With HSEsol, we obtain for SrCaCu4Al6 (P6/mmm) (remark: doubtful: it includes the strain energy of another functional's geometry) a mixing energy relative to SrCu2Al3 and CaCu2Al3 in the P6/mmm structure of 1.805 meV per atom.